formula; symmetry; system; method; result
FeRh4Ge2; R-3m; -; r2SCAN; ΔEf -0.46 eV per atom
cubic Si₃As₄; P4̄3m; anion: As; r2SCAN; hydrolysis reaction energy ΔE for AsH₃ generation -1.49 eV per H₂O
rhombohedral magnesium hafnate; R3̄; (0001) surface; the study of adsorption in HSE06 (starting from r2SCAN's structures); Ead of F using HSE06 2.14 eV
tetragonal Sc₂OsAl; P4/mmm; -; r2SCAN; "pressure derivative of the highest zone-centre vibrational frequency 2.27 cm⁻¹ per GPa; mode Grüneisen parameter γi for the highest zone-centre optical mode 0.81; pressure coefficient of the highest-frequency Raman mode 2.27 cm⁻¹ per GPa; smallest zone-centre mode Grüneisen parameter γi (ω > 50 cm⁻¹) 0.81; bulk modulus under hydrostatic pressure 115 GPa; ω_max(Γ) without LO-TO splitting 320 cm⁻¹"